First-principles data

We ran DFT (PBEsol) on a (0001) slab of intermetallic TaNb₂Co₉ (~12 Å thick, indexed on the ordered crystal's axes, outermost Co replaced by Pt) and found that its work function Φ is 5.45 eV.
When a neutral Bi-on-Ir antisite in iridium bismuth oxide (Ir₂BiO₆) (No. 162) (27 atoms per supercell) is calculated with DFT (PBEsol) (remark: not the ground state), the average DOS within approximately ±0.4 eV of the Fermi level is 0.577 states/eV per atom, the net magnetic moment of the simulation cell (spin only) is 0.000 μ_B and the maximum atom-resolved spin moment is 0.000 μ_B.
We ran DFT-LDA on AlGa₃PSb₃ (112̄0) (No. 156) (4.2 Å thick layer) (remark: doubtful: it includes the strain energy of another functional's geometry) and found that its E_surf is 0.56 J m⁻².
We ran r2SCAN meta-GGA on intermetallic Ta₂Mo (No. 129) and found that its formation energy from the elements is -0.08 eV/atom.